{"formula": "wurtzite gallium(III) antimonide", "xc": "WC", "remark": "doubtful: it includes the strain energy of another functional's geometry", "energy relative to the zinc blende structure [meV/atom]": 13.09}
{"formula": "gallium monophosphide (GaP)", "sg": "P4_2/mnm", "xc": "GFN1-xTB (tight binding)", "energy relative to the zinc blende structure [meV/atom]": 53.10}
{"formula": "WZ indium monophosphide", "xc": "LDA", "energy relative to the zinc blende structure [meV/atom]": 5.58}
{"formula": "wurtzite aluminium arsenide", "sg": "P6_3mc", "xc": "GFN1-xTB (tight binding)", "energy relative to the zinc blende structure [meV/atom]": -0.11}
{"formula": "SiGe", "sg": "P-6m2", "xc": "r2SCAN", "energy relative to the zinc blende structure [meV/atom]": 10.42}
{"formula": "rocksalt boron monoarsenide", "xc": "r2SCAN+SOC", "remark": "doubtful: it includes the strain energy of another functional's geometry", "energy relative to the zinc blende structure [meV/atom]": 1032}
{"formula": "α-beryllium monoxide", "xc": "RPA@r2SCAN", "energy relative to the zinc blende structure [meV/atom]": -6.33}
{"formula": "wurtzite BeTe", "sg": "P63mc", "xc": "r2SCAN", "energy relative to the zinc blende structure [meV/atom]": 6.53}
{"formula": "wurtzite beryllium selenide", "xc": "GFN1-xTB (tight binding)", "energy relative to the zinc blende structure [meV/atom]": 9.85}
{"formula": "wurtzite ZnSe", "sg": "P63mc", "xc": "PBEsol", "energy relative to the zinc blende structure [meV/atom]": 4.45}
{"formula": "boron monophosphide (BP)", "sg": "P6_3/mmc", "xc": "PET-OMat-S (machine-learned potential)", "energy relative to the zinc blende structure [meV/atom]": 1236}
{"formula": "B4 magnesium selenide", "xc": "SCAN", "energy relative to the zinc blende structure [meV/atom]": -6.45}